Computed values

formula, space group, case, theory, remark, lowest phonon resonance frequency (sharp or broad resonance) in the scattering phase shifts [THz]
3C-SiC, -, "Pd-on-C substitution, net charge +2 e", HSE06 (partly with r2SCAN force constants) + T-matrix, "not checked against measurements; the defect's scattering is probably a little low; a charged defect's resonance can depend on the cell's size; from a small supercell, whose images affect the defect strongly", 2.2
ZnInGaO4, "R3m, no. 160", "Fe-on-In substitution, ordered configuration, +1 charge state, 4 unpaired spins", PBEsol (partly with r2SCAN force constants) + T-matrix, "not checked against measurements; the defect's scattering is probably a little low; a charged defect's resonance can depend on the cell's size; leaves out scattering by the defect's spin or reorientation; the change in the bonds probably reaches beyond the atoms calculated; the real, disordered material conducts heat much less well", 2.1